[r2SCAN] monoclinic SnNa2Cl5F (Cm): direction-averaged optical dielectric constant = 2.709, static refractive index n(0) averaged over directions = 1.646
[PBEsol] monoclinic Zr2HfMg3N6 (C2/m): direction-averaged optical dielectric constant = 8.647, static refractive index n(0) averaged over directions = 2.941